Calculated properties

| crystal | space group | case | theory | remark | result |
|---|---|---|---|---|---|
| ferroelectric o-phase (Pca21) HfO2 (001) layer between two grounded Ti-terminated TiN (111) contacts | - | 8 cation planes thick, rock-salt TiN strained to fit the film, abrupt single-domain model, polarization counted from cubic fluorite, with 1/2 F added for each outermost cation at its top interface | LDA on r2SCAN+rVV10 geometries | not checked against measurements | ΦBn(P↑) − ΦBn(P↓), averaged over both interfaces -0.33 eV; ΔE (Pup state minus P_down state) -0.23 J/m² |
| single Sn impurity atom in H-free SiOC glass with 9% C | - | q = 0, mean over supercells | PBEsol on r2SCAN geometries | not checked against measurements; the glass is a bond-switching model; a lower path may be missing | Em for migration 10 Å away from the lowest-energy site 2.96 eV |
| slab of Si(110) whose top-layer atoms are each capped with one H | - | etch step (*Si)(*SiH)2Si(OCH3) + HF(g) → (*Si)(*SiH)SiF(OCH3) + *SiH2 (HF breaking the Si-Si chain bond), A_cell = 1.25 nm² | RPBE//r2SCAN+rVV10 | not checked against measurements | energy change on adsorption of the intact reactant (negative if bound) -0.04 eV; relative energy of the product (separated reactants = 0) 0.44 eV |
| AlN(10-10) passivated with one NH2 group on every outermost Al and one H atom on every outermost N | - | band of the Al-N stretch of NH2 bonded to Al (mixed with the motion of the slab's own bonds; 5 modes per cell) at the reacting site before the step N-H* + N-Hf(NH2)3* → (N)2Hf(NH2)2* + NH3 (earlier: HfCl4 binds at N-H and loses Cl as HCl, then NH3 replaces the grafted group's Cl with NH2, releasing HCl (three times)), 0.9 nm² per periodic cell | r2SCAN+rVV10 | - | mean length of the bonds involved in the stretch 1.825 Å; Cartesian harmonic force constant k coupling the two atoms along their bond 15.7 eV/Å²; relative weight of the specified vibration in the band 60 % |
| anatase TiO2 | I4_1/amd, tetragonal | cobalt substituting for titanium (CoTi), charge +1, spin 1, about Cs symmetry, nucleus: O with 1 Co at 1.85 Å and 2 Ti at 1.97 Å, 1.85 Å from the atom with the most spin | HSE | a lower, rearranged state exists | oxygen-17 hyperfine interaction tensor eigenvalue closest to zero 0.07 MHz; oxygen-17 hyperfine interaction tensor eigenvalue with the middle absolute value 7.42 MHz; principal component of A(¹⁷O) with the largest absolute value -7.96 MHz; core contribution to the ¹⁷O Fermi contact term 0.49 MHz |
| F on Sb's site in free-standing monolayer antimonene (buckled honeycomb) | - | - | HSE | - | thermodynamically stable charge state with the Fermi level at mid-gap 0.00 e; largest stable q (signed) 0.00 e; lower limit of the stable charge-state range -1 e |
| ZnO:Na (layered hexagonal, planarity enforced, Na = 4.17% of cations, compensating V_O = 2.08% of O sites) | - | fully relaxed Zn46Na2O47 supercell, one special quasi-random structure | HSE06 on r2SCAN+rVV10 geometries | not checked against measurements | VBM relative to wurtzite, aligned at the anions -0.04 eV; LUMO level relative to the wurtzite phase's LUMO, aligned at the anions -0.02 eV |
| monoclinic HfO2 | - | fluorine–strontium defect pair (FO–SrHf), charge 0, spin 1/2, on the O site with 3 Hf at a mean 2.08 Å, about C1 symmetry, nucleus: O with 2 Hf at 2.03 to 2.10 Å, 1 O at 2.09 Å and 1 Sr at 2.37 Å, with the most spin | HSE | this charge is never the stable one | isotropic ¹⁷O hyperfine constant A_iso -54.6 MHz; electron–nuclear dipolar coupling constant T for ¹⁷O (A∥ = A_iso + 2T) -91.2 MHz; e²qQ/h for ¹⁷O -9.20 MHz; asymmetry parameter η 0.28; Voronoi spin population of the atom 0.560 electrons; integrated s spin density inside the atomic PAW sphere 0.011 electrons |
| hydroxylated wurtzite ZnO(0001) surface with 5.6 OH per nm² in bridge sites | - | surface Zn atom (bonded to 4 O; 1.3 Å below the adsorbate-free surface's top heavy atom; one of 2 alike) beside intact adsorbed H2O, adsorbate coverage of 0.92 per nm² | r2SCAN+rVV10 | the slab has an unscreened polarization field; a bond of the surface opens | length of the shortest zinc–oxygen bond 1.97 Å; d_max(Zn–O) 2.03 Å |
| OH-terminated amorphous SiO2 (4.1 OH nm⁻²) | - | band of the Si-O stretch of OH bonded to Si (mixed with the bend of OH bonded to Si; the highest in wavenumber of 3 such; one mode per cell) at the reacting site after the step O-SiHCl2* + H2O → O-SiHCl(OH)* + HCl (earlier: SiHCl3 binds at O-H and loses Cl as HCl), 1.5 nm² per periodic cell | rev-vdW-DF2 | one small patch, and a learned potential made the glass; the product may have lower forms | mean length of the bonds involved in the stretch 1.623 Å |
| a-In-Zn-O (cation ratio In:Zn = 1:5) | - | Zn atom (neighbours O at 1.87, 1.92, 2.11 and 2.17 Å; nearest metal Zn at 3.07 Å; 2.75 Å from the defect) at interstitial H (charge +1; as a hydroxyl; nearest metals Zn at 2.3 Å, Zn at 2.4 Å, Zn at 2.8 Å, Zn at 2.8 Å and Zn at 2.8 Å) | LAK on r2SCAN geometries | such values missed their lab check; a learned potential made the glass; the sign means little, as η is near 1 | ⁶⁷Zn quadrupolar coupling constant C_Q -41.1 MHz; electric field gradient asymmetry parameter 0.93 |
| TaN | P-62m | interstitial C, another low site, C takes a site of N and pushes that atom out, C next to 5 Ta, host N displaced off the lattice sites, 0.02 Å from the nearest ideal N site, displaced host atom 3.7 Å away | r²SCAN | - | net Bader charge of carbon -1.78 e; carbon atomic volume V from Bader partitioning 10.8 Å^3 |
| gaseous HfF(OH)2 | - | name: fluorodihydroxohafnium | binary-encounter-Bethe (BEB) theory on G0W0 levels//ωB97X-D3(BJ) | not checked against measurements | electron-impact ionisation rate coefficient for Maxwellian electrons at kT = 2 eV 6.4e-16 m³/s; electron-impact ionisation rate coefficient for Maxwellian electrons at kT = 3 eV 3.3e-15 m³/s; electron-impact ionisation rate coefficient for Maxwellian electrons at kT = 5 eV 1.6e-14 m³/s; electron-impact ionisation rate coefficient for Maxwellian electrons at kT = 10 eV 7.1e-14 m³/s |
| ordered Ga0.875Al0.125As | F-43m, cubic | copper substituting for aluminum (CuAl), ordered phase of the alloy | DD-RSH-CAM | this method missed its lab check on levels | photoluminescence linewidth at 300 K for recombination of a valence-band hole with the defect in charge state -2 0.22 eV |
| ferroelectric o-phase (Pca21) Hf0.5Zr0.5O2 (001) layer between two grounded O-terminated RuO2 (100) contacts | - | 8 cation planes thick, ordered alloy, rutile RuO2 strained to fit the film, abrupt single-domain model, polarization counted from cubic fluorite, with 1/2 O added and 1/2 H added for each outermost cation at its top interface, polarized away from the top interface | spin-polarized r2SCAN+rVV10 on geometries relaxed without spin | the same calculation in HSE06 missed its lab check; sensitive to spin; the film became distorted at an interface | conduction-band offset from the electrode Fermi level (P away from the interface) 3.82 eV; EC − EF at the interface that the polarisation points towards 2.07 eV; EF − EV at the interface that the polarisation points away from 0.79 eV; depth of the valence-band maximum below the electrode Fermi level (P toward the interface) 2.54 eV |
| a-In-Ga-O (cation ratio In:Ga = 2:1) | - | In atom (bonded to 6 O; 3.01 Å from the defect) at an O vacancy with one H 4.3 Å away (charge -1; as H on metal; the missing O was bonded to 2 In and 1 Ga; the metals nearest to the vacant site are In at 1.8 Å, In at 2.0 Å, In at 2.2 Å, In at 2.3 Å and In at 3.8 Å) | r²SCAN | such values missed their lab check, which had only other elements; a learned potential made the glass; it may ionize in a larger cell; metals trap two of the electrons, and in HSE06 such forms are almost never as stable as charge +1 | quadrupole coupling constant C_Q of ¹¹⁵In -238 MHz; electric field gradient asymmetry parameter 0.67 |
| water attack on Si(OH)3-OH with Si–O bond rupture under aqueous conditions | - | associative pathway in pure water, 4 extra explicit H2O | PBE0-D3(BJ)/SMD//B3LYP-D4 | this method missed its lab check | Gibbs energy change ΔG for forming the prereaction complex from the separated reactants at 25 °C 9.7 kJ mol⁻¹; G_rel of the 1st intermediate (adduct, T = 25 °C, referenced to separated reactants) 82.4 kJ mol⁻¹; Gibbs energy ΔG of the 2nd intermediate (addition complex) relative to the infinitely separated reactants at 25 °C 59.1 kJ mol⁻¹; Gibbs free energy change from the isolated reactants to transition state 3 (silicon–oxygen bond scission) at 25 °C 66.0 kJ mol⁻¹; Gibbs free energy of the product complex relative to the separated reactants at 25 °C 6.8 kJ mol⁻¹ |
| homogeneous gas-phase protolytic reaction between Al(CH3)(OH)2 and H2O producing Al(OH)3 and CH4 | - | - | r2SCAN-D4//ωB97X-D3(BJ) | - | ΔH_rxn at 298 K -134.7 kJ mol⁻¹ |
| 4H-SiC | - | titanium–oxygen defect pair (Ti_Si–O_i), 4H polytype, charge +1, spin 1/2, on the quasi-cubic site of Si, about Cs symmetry, nucleus: Ti with 1 O at 1.93 Å and 5 C at 1.97 to 2.83 Å, part of the defect, 2.35 Å from the atom with the most spin | r2SCAN on HSE06 geometries | not checked against measurements | e²qQ/h of ⁴⁷Ti 62.5 MHz |
| the reaction WF6(g) + 3 HCOOH(g) → W(s) + 3 CO2(g) + 6 HF(g) | - | - | CCSD(T) with measured sublimation enthalpies | - | enthalpy change of the reaction at 298 K 1.35 eV |
| alpha-Ge | - | antimony–vacancy defect pair (SbGe–VGe), at the measured lattice, charge 0, spin 1/2, about Cs symmetry, nucleus: Ge with 3 Ge at 2.47 Å, with the most spin | r2SCAN on HSE06 geometries | the isotropic part lacks core polarization | a_iso(⁷³Ge) -158 MHz; b(⁷³Ge) (hyperfine tensor with A∥ = a + 2b) -19.8 MHz |
| MgO | Fm-3m | N on O's site next to a vacancy of O, charge +2, spin 1/2, about C2 symmetry, nucleus: N with 6 Mg at 2.07 to 2.22 Å, part of the defect and with the most spin | r2SCAN on HSE06 geometries | in a test radical the isotropic part was over 25% off the all-electron value | a_iso(¹⁴N) 35.2 MHz; ¹⁴N anisotropic hyperfine constant b (A∥ = a + 2b) 35.4 MHz |
| thermal ALD of TaSi2 on Si-terminated TaSi2(10-12) from TaH3Cp2, then SiH3CH3 | - | doses: 10 Pa for 2 s then 100 Pa for 10 s, with 5 s purges | a mean-field microkinetic model on optB88-vdW//rev-vdW-DF2 (worse than guessing on published processes) | this model missed its lab check; the model has no sink for the precursor's carbon, so any that stays limits growth; saturation is unsure, as dense layers rebuild the surface; no growth of TaSi2, with solid SiC favoured; that may be false, as this functional puts deposition too far uphill | net growth per cycle (GPC) of Si at 300 °C 0.00 atoms/nm²; net growth per cycle (GPC) of Ta at 300 °C 0.00 atoms/nm²; net growth per cycle (GPC) of Si at 400 °C 0.00 atoms/nm²; net growth per cycle (GPC) of Ta at 400 °C 0.00 atoms/nm² |
| homogeneous gas-phase protolytic reaction between Ti(CH3)Cl3 and N2H4 producing Ti(NH2NH)Cl3 and CH4 | - | - | ωB97M-V//ωB97X-D3(BJ) | this method missed its lab check on transition metals' reaction enthalpies | ΔH_rxn at 298 K -151.7 kJ mol⁻¹; reaction Gibbs energy ΔrG at 100 °C and 1 bar -141.7 kJ mol⁻¹; reaction Gibbs energy ΔrG at 200 °C and 1 bar -138.9 kJ mol⁻¹; reaction Gibbs energy ΔrG at 300 °C and 1 bar -136.1 kJ mol⁻¹; reaction Gibbs energy ΔrG at 400 °C and 1 bar -133.2 kJ mol⁻¹ |
| amorphous In-Ga-Zn oxide (In:Ga:Zn = 3:1:1) | - | O atom (bonded to 3 In and 1 Ga at 2.05 to 2.32 Å), defect-free, quenched sample 5 | r2SCAN with semicore states | such values missed their lab check; a learned potential made the glass; the sign means little, as η is near 1 | ¹⁷O NMR quadrupolar coupling parameter C_Q 2.73 MHz |
| cubic GaAs | - | gallium–gallium defect pair (GaAs–GaAs), charge 0, spin 1, about Cs symmetry, nucleus: Ga with 4 Ga at 2.40 to 2.57 Å, part of the defect and with the most spin, mean of 2 alike | PBEsol on HSE06 geometries | the ground state is unsure; not a gapped ground state in this method; the isotropic part lacks core polarization | A_iso(⁶⁹Ga) -10.9 MHz; Ga-69 dipolar hyperfine constant A_dip (A∥ = A_iso + 2A_dip) 31.0 MHz |
| cubic Y2O3 | Ia-3, cubic | calcium substituting for yttrium (CaY), charge 0, spin 1/2, on the Y site with 6 O at a mean 2.28 Å, about C1 symmetry, nucleus: O with 3 Y at 2.24 to 2.28 Å and 1 Ca at 2.37 Å, 2.96 Å from the atom with the most spin | r2SCAN on HSE06 geometries | a lower, rearranged state exists | e²qQ/h for ¹⁷O 1.08 MHz; Voronoi spin population of the atom 0.043 electrons |
| solid Sn(C6H11S)4 (C6H11S has SMILES [S-]C1CCCCC1) | - | 2 formula units per primitive cell of the P42/n molecular crystal | rev-vdW-DF2 | this method missed its lab check on differences between like compounds; melting and decomposition are ignored; this method overstates metal-organics' vapor pressures, on average over tenfold; a very soft mode may overstate the entropy and pressure; this functional's sublimation energies depend on the pseudopotentials | log10(p_vap/Pa) at 175 °C 0.1; log10(p_vap/Pa) at 225 °C 2.2 |
| MoO2I* on Mo(111) | - | - | detailed balance with unit sticking on optB88-vdW//rev-vdW-DF2 | the same calculation in rev-vdW-DF2 missed its lab check on binding energies; a pose with a barely broken bond is lower; some starts fell apart, so it may be short-lived | log10 of the rate constant for desorption in s⁻¹ at 200 °C -54.4; log10 of the rate constant for desorption in s⁻¹ at 300 °C -41.6; log10 of the rate constant for desorption in s⁻¹ at 400 °C -32.6 |
| InAs (indium(III) arsenide) | - | Br at the As position, charge +2, no free-carrier scattering, 1e20 defects/cm³ | r2SCAN + T-matrix and Boltzmann transport | this method missed its lab check on dopants that give free carriers; the defect's scattering is probably a little low; the host's gap nearly or wholly closes in this functional | drop in κ_lat at T = 300 K 47 %; increase in inverse thermal conductivity at 300 K 37 m K/kW |
| (CH3)2NNH2* → N(CH3)2* + NH2* on CH3-precovered Ru(0001) (5.9 CH3/nm²) | - | slab cell with a surface area of 1.02 nm² | harmonic transition-state theory on RPBE//rev-vdW-DF2 | may be too fast, as any rise to the separated fragments isn't counted; the reactant is unbound in this method, so this means little | log10 of the forward rate coefficient in s⁻¹ at 200 °C 2.5; log10 of the forward rate coefficient in s⁻¹ at 300 °C 4.2; log10 of the forward rate coefficient in s⁻¹ at 400 °C 5.3 |
| a-In-Ga-O (cation ratio In:Ga = 1:5) | - | O atom (bonded to 3 Ga; 3.60 Å from the defect) at interstitial H (charge +1; as a hydroxyl; nearest metals Ga at 2.3 Å, In at 2.6 Å, Ga at 2.7 Å, In at 2.9 Å and In at 2.9 Å) | r²SCAN | not checked against measurements; a learned potential made the glass; without the cell's charged background, about 0.2 eV higher per unit of positive charge; with the core hole its sign may differ | O 1s binding energy shift without final-state effects, relative to the O average in the defect-free film 0.02 eV; initial-state contribution to the O 1s binding energy shift, referenced to the same atom with no defect present 0.26 eV |